Simulation summary

Pd3TlH [Pm-3m], Ge substituting for Tl, 1 in 7
functional: DFT (PBEsol)
remark: doubtful: the average over energy may be far from the value at the Fermi level itself, and can even change the other way
density of states within about 0.4 eV of the Fermi level: 0.138 states/eV per atom

HfSn2S4Se2 [C2/m]
functional: rVV10
shear modulus (Hill average): 18.79 GPa
Young's modulus (Hill average): 47.76 GPa
Poisson's ratio (Hill average): 0.271

Mg2ScZn9 [C2/m], neutral Sc-on-Mg antisite, 36-atom cell, from the pure elements
functional: r2SCAN+D3(BJ)
defect formation energy: -1.15 eV

InLa<sub>3</sub>Mg<sub>3</sub>Pd<sub>2</sub> [P-62m]
functional: DFT (PBEsol)
density of states within about 0.2 eV of the Fermi level: 0.630 states/eV per atom
shear modulus (Hill average): 24.87 GPa
Young's modulus (Hill average): 65.46 GPa
elastic constant C11: 80.83 GPa
elastic constant C12: 38.52 GPa
elastic constant C13: 51.13 GPa

Cu<sub>2</sub>I<sub>4</sub>Mg [I-42m]
functional: HSE06 hybrid DFT
volume: 33.7 Å³/atom

Ca<sub>2</sub>MnO<sub>7</sub>V [Cm], neutral Vac<sub>O</sub> (site 4 of 5), 33-atom host supercell
functional: DFT (PBEsol)
calculated gap between filled and empty levels: 0.555 eV

Ra2PbTeO6 [Fm-3m], (110) surface, 12.3 Å film
functional: r2SCAN meta-GGA
remark: doubtful: the cell isn't fully relaxed
surface energy: 0.66 J/m2

BiLa<sub>3</sub>Sb<sub>3</sub>Y [Amm2]
functional: HSE06 hybrid DFT
remark: doubtful: it includes the strain energy of another functional's geometry
energy of mixing from La3YSb4 and La3YBi4 in the Cmmm structure: 0.097 meV/atom

Cu<sub>4</sub>Ni<sub>4</sub>Rh(001) slab [I4/mmm], 7.0 Å thick film
functional: HSE06 hybrid DFT
remark: doubtful: it includes the strain energy of another functional's geometry
surface energy: 0.94 J/m2

Se<sub>6</sub>TaTe<sub>2</sub>W<sub>3</sub> [P3m1], Sb<sub>Te</sub> (next to 3 Ta), substitution level 1/6
functional: optB88-vdW
remark: doubtful: it includes the strain energy of another functional's geometry
substitution energy: 0.84 eV

CdHgOSe(100) slab [Pca2<sub>1</sub>], 6.7 Å thick film
functional: DFT (PBEsol)
ionization energy: 5.52 eV

K<sub>2</sub>Li<sub>2</sub>S<sub>4</sub>Th [C2/m]
functional: HSE06 hybrid DFT
volume: 24.4 Å³/atom

Zr6AuGa [Pm-3], Zn substituting for Ga, 1 in 4
functional: r2SCAN+SOC
density of states within about 0.4 eV of the Fermi level: 0.869 states/eV per atom

IrTi<sub>3</sub> [Immm], neutral V<sub>Ir</sub>, supercell size: 36 atoms, chemical potential limit: Ti-rich
functional: r2SCAN+SOC
remark: doubtful: it includes the strain energy of another functional's geometry
defect formation energy: 1.36 eV

PdNi4 [I4/m], (110) surface, 12.0 Å film
functional: HSE03
net moment: 0.78 μB/atom

AuO<sub>2</sub>PoRb<sub>5</sub> [P4/mmm], neutral Rb<sub>Au</sub>, 36-atom supercell, referenced to the pure elements
functional: MS1
remark: doubtful: it includes the strain energy of another functional's geometry
defect formation energy: 1.92 eV